- YZn12 (I4/mmm): r²SCAN theoretical VBM–CBM gap 0.00 eV
- Ba2ZrTiO6 (Fm-3m): HSE net magnetization 0.00 μB per atom
- orthorhombic calcium metatantalate: r²SCAN ion-clamped dielectric constant 4.56, frequency of the lowest Γ-point optical mode 49 cm-1, top of the phonon spectrum at Γ with the LO–TO correction applied 906 cm-1, average frequency ω_avg of the polar lattice vibrations 156 cm-1
- Mg2ScS3 (C2/m): r²SCAN average volume per atom 17.8 Å³ per atom
- NiAs-type zirconium monotelluride (P6_3/mmc): GGA-PBE net magnetization 0.00 μB per atom
- SnSbSF3 (P1): r²SCAN E_f -1.77 eV per atom
- Be3AlN3 (R3m): r²SCAN static dielectric constant 14.3
- Ti2N2IBr (Cmcm): HSE theoretical Eg (direct) 0.66 eV
- silver telluride (Ag2Te) (P2_1/c): HSE net magnetization 0.00 μB per atom
- Ac2MgTl (Fm-3m): linear response in PBEsol total EPC strength 0.50
- LuTeCl (Cmcm): HSE06+D3 average volume per atom 28.9 Å³ per atom
- Y2HgH2 (I4/mmm): r²SCAN E_f -0.75 eV per atom